Calculated properties

Crystal  System  Functional  Remark  Result
clean RuAl(110)  surface Ru atom (bonded to 6 Al and 4 Ru, and to Si and Cl of the adsorbate; 0.2 Å above the adsorbate-free surface's top heavy atom) beside reacted SiHCl3 (split into Cl2Si (on Ru), H (on Ru) and Cl (on Al and Ru)), adsorbate coverage of 1.00 per nm²  RPBE ΔSCF on r2SCAN+rVV10 geometries  its lab check passed, but had no case like this; other products may be lower  ruthenium 3d5/2 core-electron binding energy shift (ΔCEBE) from the same level in the substrate 0.29 eV
Sn(NMe2)4 adsorbed on 4H-SiC(0001), with one OH on each top Si atom  coverage 1.02 per nm², intact  r2SCAN+rVV10  an idealized termination  adsorption-induced deformation energy of the surface 0.31 eV; ΔE_def of the adsorbate 0.36 eV; adsorbate-slab interaction energy, excluding deformation energies -1.53 eV; nonlocal dispersion contribution to the adsorption energy -0.76 eV